DFT results

compound & space group & case & functional & remark & result \\
\hline
a 3-atom Mo cluster on bare InP(110) & - & lowest form found, including any reaction with the surface & r2SCAN+rVV10 & this method missed its lab check; an atom lies within the surface; the lowest form lies wholly beneath the top layer; it reacts with the surface, and a lower structure may well be missing & Eb/n relative to isolated adatoms (positive = attractive) 0.88 eV; formation energy per atom relative to the bulk metal 1.41 eV \\
Mg-substituted AlSb (F-43m, Al-site dopant fraction 6.25%, dopant concentration 1.1×10²¹ cm⁻³) & - & periodic doping with neutral atoms, cell held at the pristine r2SCAN+rVV10 size and shape & r2SCAN & the same calculation in HSE06 missed its lab check & SOC-induced change in optical effective mass (undoped host, rigid bands, same hole concentration) 28 % \\
transition structure for formation of RhCl2I and SiH2ClI via gas-phase ligand exchange of RhCl3 with SiH2I2 & - & reaction path with spin multiplicity 1 & ωB97X-D3(BJ) & - & d(Rh–Cl) of the breaking bond 2.37 Å; order of the breaking rhodium-chlorine bond from Mayer analysis 0.59; d(Si–I) of the breaking bond 2.56 Å; order of the breaking silicon-iodine bond from Mayer analysis 0.85; r_Rh–I (forming bond) 2.49 Å; Mayer's bond order for the nascent rhodium-iodine bond 0.91 \\
parallel two-layer stack with PtS2 (AbC) below and MgCl2 (AbC) above & - & site order bottom to top, uppercase = anion, coherently strained layers & optB86b-vdW & not checked against measurements & vdW gap d_vdW (atomic plane to atomic plane) 3.045 Å; dipole potential step (upper vacuum relative to lower vacuum) 223.7 mV; ω_shear (rigid layers) 19.9 cm⁻¹; ω_LBM (rigid layers) 35.9 cm⁻¹ \\
Re–Ir pair (neutral atoms, isolated) & - & lowest electronic state found, head-on collision, vs. center-of-mass energy & scalar-relativistic LDA & not checked against measurements; lacks spin-orbit coupling, which matters here & minimum internuclear distance at a collision energy of 1 eV 1.684 Å; minimum internuclear distance at a collision energy of 3 eV 1.648 Å; minimum internuclear distance at a collision energy of 10 eV 1.556 Å; minimum internuclear distance at a collision energy of 30 eV 1.413 Å; minimum internuclear distance at a collision energy of 100 eV 1.205 Å \\
a-HfO2/a-In3GaZn2O8 stack & - & Zn atom (bonded to 3 O at 1.85 to 1.94 Å; 2.1 Å from the defect's centre; 1.5 Å into the amorphous In3GaZn2O8 from the interface) at an O vacancy (charge +2; 0.5 Å into the amorphous In3GaZn2O8 from the interface) in a stack & r2SCAN ΔSCF on HSE06 geometries & atoms' shifts narrowly missed their lab check; one small model of the interface; includes a wider rearrangement of the stack & core-level shift (CLS) of Zn 2p from its mean binding energy inside the pristine (defect-free) amorphous In3GaZn2O8 1.20 eV \\
uncovered amorphous HfO2 surface & - & etch step NF3(g) → 2 F (each on 1 Hf) + NF (on 1 O), with the surface's Hf-O parted (NF3 breaking its N-F bond), lateral cell area of 1.19 nm² & RPBE//r2SCAN+rVV10 & not checked against measurements; one patch of a glass that a learned potential made & activation energy from the adsorbed state 0.09 eV; ETS relative to the separated reactants 0.24 eV; energy barrier for the back reaction 4.23 eV; overall activation barrier (maximum energy increase from any state to a subsequent one) 0.24 eV \\
amorphous In-Ga-Zn oxide (In:Ga:Zn = 2:1:3) & - & In atom (bonded to 6 O; 3.63 Å from the defect) at two interstitial H from a split H2 (charge 0; as one H on metal and a hydroxyl; the metals nearest to either H are Zn at 1.7 Å, Zn at 1.8 Å, Zn at 2.2 Å, In at 2.6 Å and In at 2.8 Å) & r2SCAN & such values missed their lab check, which had only other elements; a learned potential made the glass & C_Q (e²qQ/h) of ¹¹⁵In 95 MHz; quadrupole asymmetry parameter η 0.74 \\
vanadium(III) nitride & P-6m2 & dissolved Pd, chemical potentials bounded by the elemental phases or spontaneous vacancy formation, competing compounds not considered & r2SCAN & not checked against measurements & activation energy for interstitial diffusion at equilibrium under V-rich conditions, referenced to the most stable site 8.69 eV; activation energy for interstitial diffusion at equilibrium under N-rich conditions, referenced to the most stable site 11.40 eV \\
As on Si's site near the interface of pseudomorphic Si0.75Ge0.25 on Si(001) & - & 2.0 Å into the Si from interface 1, at a site bonded to 4 Si, Fermi level at the VBM of Si0.75Ge0.25, against grey As and Si & HISS & one site in one model; not checked against measurements & E_f (q = +1) -0.47 eV \\
diffusion of the interstitial H along the Σ5 (310)[001] symmetric tilt grain boundary in fluorite NiSi2 & - & - & PBEsol & not checked against measurements & segregation energy of the defect from the NiSi2 lattice interior (negative = trapped at the boundary) -1.05 eV \\
elementary step CCHCHCHO* + * → CCHCHCO* + H* on Pt(111) & - & - & harmonic transition-state theory on rev-vdW-DF2 & this method missed its lab check on barriers & log10 k_fwd (s⁻¹) at 200 °C 9.7; log10 k_fwd (s⁻¹) at 300 °C 10.3; log10 k_fwd (s⁻¹) at 400 °C 10.8; log10 of the reverse rate coefficient in s⁻¹ per surface site at 300 °C, for unit coverages of the reacting species 4.4 \\
amorphous gallium-zinc oxide (2:1 Ga:Zn) & - & O atom (neighbours Ga at 1.83 Å (which has 4 O), Ga at 1.85 Å (4 O), Zn at 1.98 Å (4 O)), defect-free quenched configuration #6, spectral broadening 1 eV, measured ZnO peak used as the energy calibration standard & r2SCAN with half a core hole & such values missed their lab check; a learned potential made the glass & photon energy at which the O K-edge absorption cross section first reaches 0.25 Mb 532.73 eV; E_centroid (O K-edge XAS, 528–548 eV) 539.27 eV; position of the 1st of 2 absorption peaks at the O K edge 537.0 eV; absorption peak position E_peak at the O K edge (peak 2 of 2) 542.6 eV \\
molybdenum hemicarbide & Pbcn & La_Mo, chemical potentials bounded by the elemental phases or spontaneous vacancy formation, competing compounds not considered & r2SCAN & not checked against measurements & defect formation energy of dissolved La, Mo-rich chemical potentials, bulk La reference 3.20 eV; defect formation energy of dissolved La, C-rich chemical potentials, bulk La reference 2.95 eV \\
hafnium zirconate & Pc & nearest-neighbor Ta_Hf–V_Hf pair, polar orthorhombic phase, alternating Hf/Zr (001) layers, charge state -3 & r2SCAN & such values missed their lab check & initial-state O 1s core-level binding energy shift relative to the pristine crystal for an atom 3.1 Å from the defect center -1.08 eV; initial-state O 1s core-level binding energy shift relative to the pristine crystal for an atom 3.2 Å from the defect center -0.87 eV; initial-state O 1s core-level binding energy shift relative to the pristine crystal for an atom 3.3 Å from the defect center -0.90 eV; initial-state O 1s core-level binding energy shift relative to the pristine crystal for an atom 3.4 Å from the defect center -0.33 eV; initial-state O 1s ΔBE referenced to the defect-free host (1 atom, distance to defect center 3.8 Å, algebraic minimum over 2 nonequivalent sites at that distance) -1.07 eV; initial-state O 1s core-level shift (CLS, binding-energy scale) from pristine bulk for one atom in the shell 3.8 Å from the defect center, higher in value of the shell's 2 site classes -0.12 eV \\
niobium disilicide & P6_222 & vacancy-mediated Os diffusion, Nb sublattice, paired with V_Nb, rich limits at the elemental references or the onset of spontaneous vacancy formation, other compounds not considered & RPBE on r2SCAN geometries & the same calculation in r2SCAN missed its lab check; an upper bound; diffusion in real samples may be far faster & activation energy of diffusion with equilibrium vacancies, Nb-rich 8.13 eV; activation energy of diffusion with equilibrium vacancies, Si-rich 6.55 eV \\